An O atom (bonded to 1 In and 3 Zn; 2.68 Å from the defect) at interstitial H (charge +1; as a hydroxyl; nearest metals Zn at 2.2 Å, Zn at 2.5 Å, In at 2.6 Å, In at 2.6 Å and In at 2.8 Å) in amorphous In-Zn mixed oxide with a molar In-to-Zn ratio of 1:2 was studied in HSE06 on r2SCAN geometries (remark: such values missed their lab check; a learned potential made the glass), where its NQCC C_Q for ¹⁷O equals 3.94 MHz.

Within LAK on r2SCAN geometries, an O atom (bonded to 2 In and 2 Zn; 3.04 Å from the defect) at an O vacancy holding one H (charge -1; as H on metal; the missing O was bonded to 3 In and 1 Zn; nearest metals In at 1.7 Å, Zn at 1.7 Å, In at 2.1 Å, In at 2.5 Å and Ga at 3.6 Å) in non-crystalline InGaZnO4 (remark: such values missed their lab check; a learned potential made the glass; it may ionize in a larger cell; metals trap two of the electrons, and in HSE06 such forms are almost never as stable as charge +1) is found to have a NQCC C_Q for ¹⁷O of 2.94 MHz.

An O atom (bonded to 1 Ga and 2 Zn; 2.85 Å from the defect) at an O vacancy holding two H (charge +2; as one H on metal and a hydroxyl; the missing O was bonded to 2 Ga and 1 Zn; nearest metals Ga at 1.7 Å, Ga at 1.9 Å, Zn at 2.3 Å, Zn at 2.7 Å and Ga at 3.4 Å) in amorphous Ga-Zn oxide (Ga:Zn = 1:1) was studied in r²SCAN (remark: such values missed their lab check; a learned potential made the glass), where its NQCC C_Q for ¹⁷O equals -4.20 MHz and its EFG asymmetry parameter η equals 0.85.

Within LAK on r2SCAN geometries, an O atom (bonded to 3 In and 1 Ga; 3.37 Å from the defect) at interstitial H (charge +1; as a hydroxyl; nearest metals In at 2.5 Å, Ga at 2.7 Å, In at 2.7 Å, In at 2.8 Å and Ga at 2.9 Å) in amorphous In-Ga mixed oxide with a molar In-to-Ga ratio of 1:1 (remark: such values missed their lab check; a learned potential made the glass) is found to have a NQCC C_Q for ¹⁷O of 2.27 MHz.

An O atom (bonded to 3 In; 3.42 Å from the defect) at interstitial H (charge +1; as a hydroxyl; nearest metals In at 2.6 Å, In at 2.7 Å, In at 2.8 Å, In at 2.9 Å and In at 2.9 Å) in amorphous In2O3 was studied in LAK on r2SCAN geometries (remark: such values missed their lab check; a learned potential made the glass), where its NQCC C_Q for ¹⁷O equals 5.71 MHz.

An O atom (bonded to 1 In and 2 Ga; 3.48 Å from the defect) at an O vacancy (charge +2; the missing O was bonded to 3 Ga; nearest metals Ga at 1.7 Å, Ga at 2.1 Å, Ga at 2.2 Å, Ga at 2.5 Å and Ga at 3.3 Å) in amorphous In-Ga oxide (In:Ga = 1:5) was studied in LAK on r2SCAN geometries (remark: such values missed their lab check; a learned potential made the glass), where its NQCC C_Q for ¹⁷O equals 4.84 MHz.

Within LAK on r2SCAN geometries, an O atom (bonded to 3 Ga; 2.45 Å from the defect) (the higher in coupling of 2 such) at an O vacancy holding one H (charge -1; as H on metal; the missing O was bonded to 3 Ga; nearest metals Ga at 1.7 Å, Ga at 1.9 Å, Ga at 2.1 Å, Ga at 3.1 Å and Ga at 3.3 Å) in non-crystalline Ga2O3 (remark: such values missed their lab check; a learned potential made the glass; metals trap two of the electrons; includes a lasting rearrangement of the glass) is found to have a NQCC C_Q for ¹⁷O of 5.17 MHz.

Within LAK on r2SCAN geometries, an O atom (bonded to 2 Ga and 1 Zn; 3.07 Å from the defect) at interstitial H (charge +1; as a hydroxyl; nearest metals Ga at 2.4 Å, Ga at 2.5 Å, Ga at 2.5 Å, Zn at 3.0 Å and Ga at 3.1 Å) in amorphous Ga-Zn oxide (Ga:Zn = 5:1) (remark: such values missed their lab check; a learned potential made the glass) is found to have a NQCC C_Q for ¹⁷O of 4.44 MHz.

Within LAK on r2SCAN geometries, an O atom (bonded to 1 In and 2 Ga; 2.69 Å from the defect) at an O vacancy holding one H (charge +1; as H on metal; the missing O was bonded to 3 Ga; nearest metals Ga at 1.9 Å, Ga at 1.9 Å, Ga at 2.6 Å, In at 3.2 Å and Ga at 3.3 Å) in amorphous In-Ga mixed oxide with a molar In-to-Ga ratio of 1:2 (remark: such values missed their lab check; a learned potential made the glass) is found to have a NQCC C_Q for ¹⁷O of 5.25 MHz.

An O atom (bonded to 3 In; 2.77 Å from the defect) at interstitial H (charge +1; as a hydroxyl; nearest metals In at 2.3 Å, In at 2.6 Å, In at 2.7 Å, In at 2.9 Å and In at 3.3 Å) in amorphous In-Ga-Zn oxide (In:Ga:Zn = 3:1:1) was studied in HSE06 on r2SCAN geometries (remark: such values missed their lab check; a learned potential made the glass; includes a lasting rearrangement of the glass), where its NQCC C_Q for ¹⁷O equals 5.86 MHz.

An O atom (bonded to 3 In; to 3 In and 1 Zn without the defect; 2.76 Å from the defect) at an O vacancy holding two H (charge 0; as two H on metals; the missing O was bonded to 1 In, 1 Ga and 2 Zn; nearest metals Ga at 1.6 Å, Zn at 1.9 Å, In at 2.5 Å, Zn at 2.7 Å and Zn at 3.4 Å) in non-crystalline In–Ga–Zn oxide with [In]:[Ga]:[Zn] = 4:2:3 was studied in r²SCAN (remark: such values missed their lab check; a learned potential made the glass), where its NQCC C_Q for ¹⁷O equals 4.40 MHz and its EFG asymmetry parameter η equals 0.59.

Within HSE06 on r2SCAN geometries, an O atom (bonded to 2 In and 1 Ga at 1.86 to 2.18 Å) in amorphous In-Ga-Zn oxide (In:Ga:Zn = 2:1:3) (defect-free, quenched sample 7) (remark: such values missed their lab check; a learned potential made the glass) is found to have a NQCC C_Q for ¹⁷O of 4.27 MHz.